Within r2SCAN+U, Cr8PaTiSn7As7O48 [P1] is found to have a computed band gap of 2.2 eV. AgScHfSe4 [Pm] was studied in HSE06, where its computed band gap equals 1.3 eV. Within r2SCAN+rVV10, Rb2NaRuBr6 [P2_1/c] is found to have a computed band gap of 0.5 eV. Within r2SCAN, BaGeSi3O9 [P-6c2] is found to have a computed band gap of 4.8 eV. PbGe12Si11O46(O2) [P1] was studied in HSE06, where its computed band gap equals 4.2 eV. CaAs2O6 [P-31m] was studied in HSE06, where its computed band gap equals 5.8 eV. HfNbN2 [P-3m1] was studied in PBEsol, where its computed band gap equals 0.0 eV. Within r2SCAN+rVV10, VWTe4 [Pmn21] is found to have a computed band gap of 0.0 eV. Within HSE06, Ac2Th2O7 [Fd-3m] is found to have a computed band gap of 3.9 eV. ZnSCl2 [R3] was studied in HSE06, where its computed band gap equals 3.8 eV. Within HSE06, Mo5O12 [P2_13] is found to have a computed band gap of 2.0 eV. Cs2NiO4 [Pnma] was studied in HSE06, where its computed band gap equals 2.6 eV. Within r2SCAN+rVV10, MgSnF6 [P-31c] is found to have a computed band gap of 6.2 eV. Within r2SCAN, LiCo2O4 [Fd-3m] is found to have a computed band gap of 0.0 eV. Within r2SCAN, K2LaSb3O10 [I4_1/amd] is found to have a computed band gap of 0.0 eV. Within HSE06, Ba2ZrNbO6 [R-3m] is found to have a computed band gap of 0.5 eV. SnGe6As2 [P-3m1] was studied in r2SCAN+rVV10, where its computed band gap equals 0.0 eV. Within HSE06, Na2LiGe3SeS5 [P-1] is found to have a computed band gap of 2.9 eV. ZrGe2O6 [P-31m] was studied in r2SCAN, where its computed band gap equals 4.2 eV. Within r2SCAN, Mg6Cu16Si7-type Zr6Ni16Ge7 is found to have a computed band gap of 0.0 eV. ZrTiAl6 [P4/mmm] was studied in r2SCAN, where its computed band gap equals 0.0 eV. Within HSE06, Bi6MoO9Cl6 [Pc] is found to have a computed band gap of 2.7 eV. ScTiRu4AlSi [P4/mmm] was studied in r2SCAN, where its computed band gap equals 0.0 eV. Within HSE06, Mg4BeGa6Al4Te20 [C2] is found to have a computed band gap of 2.3 eV. Within r2SCAN+rVV10, NaLa2Ti6Bi10 [Fmmm] is found to have a computed band gap of 0.0 eV. Within r2SCAN+U, CoO2 [Fd-3m] is found to have a computed band gap of 1.4 eV. Within GW (G0W0@r2SCAN), Ba4Sr4Ca4H5F19 [P-42m] (start: r²SCAN) is found to have a computed band gap of 6.5 eV. Within HSE06, Ru2Si2O9 [Cm] is found to have a computed band gap of 2.1 eV. CoNb4S9 [Cm] was studied in r2SCAN+rVV10, where its computed band gap equals 0.0 eV. Within GW (G0W0@r2SCAN), SmTiO2N [P2_1] (remark: 4f levels left out) is found to have a computed band gap of 3.1 eV. PbZn(BO3)2 [P2_1/c] was studied in r2SCAN+rVV10, where its computed band gap equals 1.4 eV. germanium [P2/m] was studied in HSE06, where its computed band gap equals 0.0 eV.